First-principles data

hydrogenated a-SiCN containing 39 atom % H (Si36N22C28H54 supercell), reaction Si-H + CH3OH → Si-OCH3 + H2 of one molecule with one Si-H bond, one representative site: d(Si–H) = 1.49 Å, attacked Si neighbors 1 H + 2 N + 1 C, leaving H neighbors 1 Si / r2SCAN+rVV10 (remark: not checked against measurements; the glass is a bond-switching model) / E(pre-reaction complex) − E(empty glass) − E(free molecule): -0.59 eV